Calculated properties

r²SCAN gives a random alloy of Y0.933Ni0.067N (Fm-3m, #225) an enthalpy of formation of -1.74 eV atom⁻¹.
HSE gives the (110) surface of CuC5N2H5I (P-1) (ending in I over H, from the bulk band edges) a conduction band minimum below the vacuum level of 4.08 eV.